First-principles data

rVV10 predicts that TiMoReTe6 (P3m1, #156) has a heat of formation of -0.15 eV atom⁻¹.
PET-MAD-S 1.6 (machine-learned potential) gives ScTiSnN (P-3m1, #164) a heat of formation of -1.31 eV atom⁻¹.